Calculated properties

| formula | system | functional | remark | result |
|---|---|---|---|---|
| reaction Ir(CH2CHCHCH2)(Cp)* → Ir(CH2CHCHCH2)* + (Cp)* on Ir(100) | - | harmonic transition-state theory on r2SCAN+rVV10//rev-vdW-DF2 | the same calculation in rev-vdW-DF2 missed its lab check on barriers; no saddle was found on the path | log10(k<sub>1</sub>/s⁻¹), forward step, T = 200 °C 10.1; log10(k<sub>1</sub>/s⁻¹), forward step, T = 300 °C 10.6; log10(k<sub>1</sub>/s⁻¹), forward step, T = 400 °C 11.0; 300 °C reverse rate constant per site at unit coverages, log10(k/s⁻¹) -29.4; log10 of the reactive sticking probability at 300 °C 0.0 |
| step Ru(CH<sub>2</sub>CHCHCH<sub>2</sub>)(CO)<sub>3</sub>* + O* → Ru(CH<sub>2</sub>CHCHCH)(CO)<sub>3</sub>* + OH* on Ru(0001) with a preadsorbed O coverage of 10.1 nm⁻² | 1.59 nm² cell | harmonic transition-state theory on r2SCAN+rVV10//rev-vdW-DF2 | the same calculation in rev-vdW-DF2 missed its lab check on clean surfaces' barriers; a ligand is bound by another atom than usual; may be too fast, as any rise to the separated fragments isn't counted | common logarithm of the rate constant of the forward reaction in s⁻¹ per site, at 200 °C and unit coverages -4.4; common logarithm of the rate constant of the forward reaction in s⁻¹ per site, at 300 °C and unit coverages -0.8; common logarithm of the rate constant of the forward reaction in s⁻¹ per site, at 400 °C and unit coverages 1.8 |
| dissociation of adsorbed CH<sub>3</sub> into adsorbed CH<sub>2</sub> and H on Rh(211) with 7.5 preadsorbed CH<sub>3</sub> per nm² | 1.07 nm² cell | harmonic transition-state theory on RPBE//rev-vdW-DF2 | the layer rearranges into a higher form than its reference, and a lower one may exist | log10(k<sub>1</sub>/s⁻¹), forward step, T = 200 °C 10.1; log10(k<sub>1</sub>/s⁻¹), forward step, T = 300 °C 10.6; log10(k<sub>1</sub>/s⁻¹), forward step, T = 400 °C 11.0 |
| MoOF<sub>4</sub>* → MoOF<sub>3</sub>* + F* on Mo(110) precovered with 10.7 Si/nm² | 1.12 nm² cell | harmonic transition-state theory on r2SCAN+rVV10//rev-vdW-DF2 | the same calculation in rev-vdW-DF2 missed its lab check on clean surfaces' barriers; may be too fast, as any rise to the separated fragments isn't counted | log10(k<sub>1</sub>/s⁻¹), forward step, T = 200 °C 10.3; log10(k<sub>1</sub>/s⁻¹), forward step, T = 300 °C 10.6; log10(k<sub>1</sub>/s⁻¹), forward step, T = 400 °C 10.8; log10 of the reactive sticking probability at 300 °C 0.0 |
| the reaction AlCpI* → Al(Cp)* + I* on Al-terminated Ni2Al3(10-11) | - | harmonic transition-state theory on rev-vdW-DF2 | this method missed its lab check on barriers | log10(k<sub>1</sub>/s⁻¹), forward step, T = 200 °C 11.1; log10(k<sub>1</sub>/s⁻¹), forward step, T = 300 °C 11.3; log10(k<sub>1</sub>/s⁻¹), forward step, T = 400 °C 11.5; 300 °C reverse rate constant per site at unit coverages, log10(k/s⁻¹) 8.3 |
| Hf(NH)I<sub>3</sub>* dissociation to Hf(NH)I<sub>2</sub>* + I* on the HfN(100) surface exposing both Hf and N | - | harmonic transition-state theory on optB88-vdW//rev-vdW-DF2 | the same calculation in rev-vdW-DF2 missed its lab check on barriers | log10(k<sub>1</sub>/s⁻¹), forward step, T = 200 °C 6.3; log10(k<sub>1</sub>/s⁻¹), forward step, T = 300 °C 7.4; log10(k<sub>1</sub>/s⁻¹), forward step, T = 400 °C 8.2; 300 °C reverse rate constant per site at unit coverages, log10(k/s⁻¹) 11.2 |
| the reaction CH3NH2* → CH2NH2* + H* on Al-terminated NiAl(100) | - | harmonic transition-state theory on rev-vdW-DF2 | this method missed its lab check on barriers | log10(k<sub>1</sub>/s⁻¹), forward step, T = 200 °C 1.2; log10(k<sub>1</sub>/s⁻¹), forward step, T = 300 °C 3.1; log10(k<sub>1</sub>/s⁻¹), forward step, T = 400 °C 4.4; 300 °C reverse rate constant per site at unit coverages, log10(k/s⁻¹) -2.5; log10 of the reactive sticking probability at 300 °C -1.4 |
| SiH<sub>2</sub>I<sub>2</sub>* → SiH<sub>2</sub>I* + I* on Ni/Si-terminated NiSi(111) with 1.9 EtCp/nm² preadsorbed | 1.54 nm² cell | harmonic transition-state theory on r2SCAN+rVV10//rev-vdW-DF2 | the same calculation in rev-vdW-DF2 missed its lab check on clean surfaces' barriers | log10(k<sub>1</sub>/s⁻¹), forward step, T = 200 °C 11.5; log10(k<sub>1</sub>/s⁻¹), forward step, T = 300 °C 11.6; log10(k<sub>1</sub>/s⁻¹), forward step, T = 400 °C 11.7; 300 °C reverse rate constant per site at unit coverages, log10(k/s⁻¹) 0.2; common logarithm of the reaction probability per surface collision from the gas phase at 300 °C, layer blocking not included 0.0 |
| reaction Al(CH<sub>3</sub>CH(CH<sub>2</sub>)CH<sub>3</sub>)2Cl* → Al(CH<sub>3</sub>CH(CH<sub>2</sub>)CH<sub>3</sub>)2* + Cl* on Al-terminated D023-ZrAl<sub>3</sub>(110) | - | harmonic transition-state theory on r2SCAN+rVV10//rev-vdW-DF2 | the same calculation in rev-vdW-DF2 missed its lab check on barriers | log10(k<sub>1</sub>/s⁻¹), forward step, T = 200 °C 11.2; log10(k<sub>1</sub>/s⁻¹), forward step, T = 300 °C 11.5; log10(k<sub>1</sub>/s⁻¹), forward step, T = 400 °C 11.7; 300 °C reverse rate constant per site at unit coverages, log10(k/s⁻¹) 10.2; log10 of the reactive sticking probability at 300 °C 0.0 |
| reaction Cu(P(CH3)3)(acac)* → Cu(CH3C(O)CHC(CH2)O)(P(CH3)3)* + H* on Al-terminated θ-CuAl2(001) precovered with 15.9 Al per nm² | 1.83 nm² cell, acac: acetylacetonate | harmonic transition-state theory on optB88-vdW//rev-vdW-DF2 | the same calculation in rev-vdW-DF2 missed its lab check on clean surfaces' barriers; an adsorbed state may be short-lived; the surface itself rearranges; may be too fast, as any rise to the separated fragments isn't counted | log10(k<sub>1</sub>/s⁻¹), forward step, T = 200 °C 2.3; log10(k<sub>1</sub>/s⁻¹), forward step, T = 300 °C 4.2; log10(k<sub>1</sub>/s⁻¹), forward step, T = 400 °C 5.6 |